Crystal & Space group & Theory & Remark & Formation energy from the elements [eV per atom] \\
\hline
InAl3N3Sb & Pm & HSE06 & - & -0.52 \\
Sc$_3$AlB$_8$ & P6/mmm & SCAN & doubtful: it includes the strain energy of another functional's geometry & -0.69 \\
Nb$_4$Rh$_4$Ga$_2$BiSb & I$\bar{4}$ & LDA & doubtful: it includes the strain energy of another functional's geometry & -0.44 \\
RuW$_2$N$_3$ & R32 & OFR2 & - & -0.09 \\
LaO$_2$ & I4/mmm & RPA@r2SCAN & - & -2.54 \\
K2ZrRuO6 & Amm2 & r2SCAN & - & -2.02 \\
KLi2Sb & R3m & PBEsol & - & -0.55 \\
MgAu$_2$Sn & P4/mmm & rSCAN & - & -0.26 \\
Ga$_2$GeS & I$\bar{4}$2d & r2SCAN & - & -0.39 \\
Ge$_7$Si$_9$ & P3m1 & PBEsol+SOC & doubtful: it includes the strain energy of another functional's geometry & 0.03 \\
AlPSiSe & P3m1 & PBEsol+D3(BJ) & - & -0.33 \\
SrNiF$_6$ & R$\bar{3}$m & HSE06 & - & -2.58 \\
Pb$_2$SnS$_3$ & Pmmn & HSE06 & - & -0.50 \\
Ti2PtCuAl2 & P-6m2 & PBEsol & - & -0.61 \\
Ba3SrMg4 & Im-3m & r2SCAN & - & -0.04 \\
WMoN2 & Amm2 & optB86b-vdW & doubtful: it includes the strain energy of another functional's geometry & -0.43 \\
Hf$_2$Ti$_2$CN$_3$ & Pmmm & HSE06 & doubtful: it includes the strain energy of another functional's geometry & -1.61 \\
Mo2OF8 & C2/m & rVV10 & doubtful: the cells may be in different spin or electronic states, so their differences needn't come from the stated change & -2.52 \\
RbCdAsF6 & P312 & r2SCAN+D3(BJ)-ATM & doubtful: it includes the strain energy of another functional's geometry & -2.40 \\
HfZrN$_2$ & I4$_1$/amd & r2SCAN+rVV10 & - & -2.00 \\
Cd$_7$S$_2$Se$_3$Te$_2$ & R3m & r2SCAN+rVV10 & - & -0.67 \\
Ca$_4$Mg$_2$Sb$_3$As & Cm & LAK & doubtful: it includes the strain energy of another functional's geometry & -0.95 \\
Sc$_4$Ga$_3$Si$_5$ & Cm & WC & doubtful: it includes the strain energy of another functional's geometry & -0.52 \\
CaMgS$_2$ & R$\bar{3}$m & LDA & doubtful: it includes the strain energy of another functional's geometry & -1.95 \\